{"compound": "VTaSe5", "space_group": "Pm", "method": "DFT (PBE)", "mean first-shell distance at the Se site [Å]": 2.536}
{"compound": "NiSbSe4", "space_group": "P2/m", "method": "DFT (PBEsol)", "mean first-shell distance at the Se site [Å]": 2.438}